the study of a defect (r2SCAN+rVV10, against HSE06's band edges) gives Te replacing I (Te_I) in monoclinic HfI₄ (space group C2/c) a ΔEf of the defect at midgap under optimal growth conditions for its formation of 1.24 eV. the study of a defect (r2SCAN, against HSE06's band edges) gives interstitial H in Y3O4F (space group Cmc21) a ΔEf of the defect at midgap under optimal growth conditions for its formation of 0.42 eV. the study of a defect (r2SCAN+rVV10, against HSE06's band edges, with one trapped carrier's self-interaction removed) gives Zn replacing In (Zn_In) in monoclinic InTeI (space group P2₁/c) a ΔEf of the defect at midgap under optimal growth conditions for its formation of 0.57 eV, an acceptor-related emission peak energy of 0.67 eV and a defect capture barrier Eb (classical) of 0.11 eV. the study of a defect (r2SCAN+rVV10, against HSE06's band edges) gives the H interstitial (Hᵢ) in trigonal Na₃Li₃Sb₂ (space group P3̄m1) a ΔEf of the defect at midgap under optimal growth conditions for its formation of 0.91 eV. the study of a defect (r2SCAN, against HSE06's band edges, with one trapped carrier's self-interaction removed) gives P on S's site in Cs3VS4 (space group Pnma) a ΔEf of the defect at midgap under optimal growth conditions for its formation of 1.07 eV. the study of a defect (r2SCAN, against HSE06's band edges) predicts that interstitial H in CdBeTe2 (space group P-4m2) has a ΔEf of the defect at midgap under optimal growth conditions for its formation of 1.38 eV. the study of a defect (r2SCAN+rVV10, against HSE06's band edges) predicts that interstitial H in KDyTe2 (space group R-3m) has a ΔEf of the defect at midgap under optimal growth conditions for its formation of 1.92 eV and an E_f(H_i⁺, EF = E_VBM) of 1.17 eV. the study of a defect (r2SCAN+rVV10, against HSE06's band edges) predicts that B replacing C (B_C) in trigonal C₄H (space group P3̄m1) has a ΔEf of the defect at midgap under optimal growth conditions for its formation of 0.15 eV. the study of a defect (r2SCAN, against HSE06's band edges) gives the H interstitial (Hᵢ) in monoclinic Be₂Si₂SbAs₃ (space group C2) a ΔEf of the defect at midgap under optimal growth conditions for its formation of 1.83 eV. the study of a defect (r2SCAN, against HSE06's band edges, with one trapped carrier's self-interaction removed) gives K on Sr's site in LiSrMgGaSe4 (space group I-4) a ΔEf of the defect at midgap under optimal growth conditions for its formation of -0.25 eV. the study of a defect (r2SCAN+rVV10, against HSE06's band edges) gives the H interstitial (Hᵢ) in tetragonal CdBe₄Te₅ (space group I4̄m2) a ΔEf of the defect at midgap under optimal growth conditions for its formation of 1.53 eV. the study of a defect (r2SCAN, against HSE06's band edges) gives the H interstitial (Hᵢ) in trigonal YCu₂ScTe₄ (space group P3m1) a ΔEf of the defect at midgap under optimal growth conditions for its formation of 1.39 eV. the study of a defect (r2SCAN+rVV10, against HSE06's band edges, with one trapped carrier's self-interaction removed) predicts that Mg replacing Dy (Mg_Dy) in orthorhombic Dy₄TeSe₅ (space group Fdd2) has a ΔEf of the defect at midgap under optimal growth conditions for its formation of 0.74 eV. the study of a defect (r2SCAN, against HSE06's band edges) predicts that the H interstitial (Hᵢ) in trigonal MgZn₂As₂ (space group P3̄m1) has a ΔEf of the defect at midgap under optimal growth conditions for its formation of 1.80 eV. the study of a defect (r2SCAN+rVV10, against HSE06's band edges, with one trapped carrier's self-interaction removed) predicts that Sb replacing Te (Sb_Te) in tetragonal HgCdTe₂ (space group P4₂/m) has a ΔEf of the defect at midgap under optimal growth conditions for its formation of 1.09 eV. the study of a defect (r2SCAN, against HSE06's band edges, with one trapped carrier's self-interaction removed) predicts that Na on Ca's site in CaGeO3 (space group I41/a) has a ΔEf of the defect at midgap under optimal growth conditions for its formation of 0.87 eV. the study of a defect (r2SCAN, against HSE06's band edges) gives Be replacing B (Be_B) in orthorhombic B₃As₂P (space group Cmc2₁) a ΔEf of the defect at midgap under optimal growth conditions for its formation of 0.46 eV. the study of a defect (r2SCAN+rVV10, against HSE06's band edges) predicts that the H interstitial (Hᵢ) in orthorhombic Sn₃O₂F₂ (space group Cmc2₁) has a ΔEf of the defect at midgap under optimal growth conditions for its formation of 1.48 eV. the study of a defect (r2SCAN+rVV10, against HSE06's band edges) gives the H interstitial (Hᵢ) in cubic Au₃TaSe₄ (space group P4̄3m) a ΔEf of the defect at midgap under optimal growth conditions for its formation of 1.36 eV. the study of a defect (r2SCAN+rVV10, against HSE06's band edges) predicts that Pd replacing Ag (Pd_Ag) in tetragonal Ag₂Cd₂Be₂AlBS₈ (space group P4̄) has a ΔEf of the defect at midgap under optimal growth conditions for its formation of 1.10 eV. the study of a defect (r2SCAN+rVV10, against HSE06's band edges, with one trapped carrier's self-interaction removed) gives C on N's site in BN (space group P3m1) a ΔEf of the defect at midgap under optimal growth conditions for its formation of 0.51 eV. the study of a defect (r2SCAN, against HSE06's band edges) predicts that In replacing Ge (In_Ge) in rhombohedral GeAs (space group R3̄) has a ΔEf of the defect at midgap under optimal growth conditions for its formation of 0.83 eV. the study of a defect (r2SCAN, against HSE06's band edges) predicts that a vacancy on the S sublattice (V_S) in rhombohedral Ca₃Ga₂As₂S₂ (space group R3̄m) has a ΔEf of the defect at midgap under optimal growth conditions for its formation of 2.22 eV. the study of a defect (r2SCAN, against HSE06's band edges) gives B replacing Si (B_Si) in orthorhombic BeSiN₂ (space group Pna2₁) a ΔEf of the defect at midgap under optimal growth conditions for its formation of 0.94 eV. the study of a defect (r2SCAN+rVV10, against HSE06's band edges) predicts that the H interstitial (Hᵢ) in orthorhombic HfSnS₃ (space group Pnma) has a ΔEf of the defect at midgap under optimal growth conditions for its formation of 1.21 eV and an E_f(H_i⁺, EF = E_VBM) of 0.37 eV. the study of a defect (r2SCAN, against HSE06's band edges) predicts that the H interstitial (Hᵢ) in β-Li₃PO₄ has a ΔEf of the defect at midgap under optimal growth conditions for its formation of 2.39 eV. the study of a defect (r2SCAN, against HSE06's band edges, with one trapped carrier's self-interaction removed) predicts that a vacancy on the O sublattice (V_O) in orthorhombic TiGeO₄ (space group Cmcm) has a ΔEf of the defect at midgap under optimal growth conditions for its formation of -1.08 eV. the study of a defect (r2SCAN, against HSE06's band edges) predicts that the H interstitial (Hᵢ) in alpha-Cs₂MoO₄ has a ΔEf of the defect at midgap under optimal growth conditions for its formation of 0.62 eV. the study of a defect (r2SCAN, against HSE06's band edges) gives the F interstitial (Fᵢ) in monoclinic Sc₂MoO₆ (space group P2/c) a ΔEf of the defect at midgap under optimal growth conditions for its formation of 2.38 eV and a F_i formation energy (EF at midgap, elemental F reference) of -0.76 eV. the study of a defect (r2SCAN, against HSE06's band edges) gives the H interstitial (Hᵢ) in cinnabar HgTe a ΔEf of the defect at midgap under optimal growth conditions for its formation of 1.48 eV. the study of a defect (r2SCAN, against HSE06's band edges, with one trapped carrier's self-interaction removed) gives Li on Mg's site in LiCuMg2Te2I2 (space group P-421m) a ΔEf of the defect at midgap under optimal growth conditions for its formation of -0.08 eV. the study of a defect (r2SCAN+rVV10, against HSE06's band edges) gives Sb replacing Te (Sb_Te) in orthorhombic Cs₂Cd₃Te₄ (space group Ibam) a ΔEf of the defect at midgap under optimal growth conditions for its formation of 0.43 eV.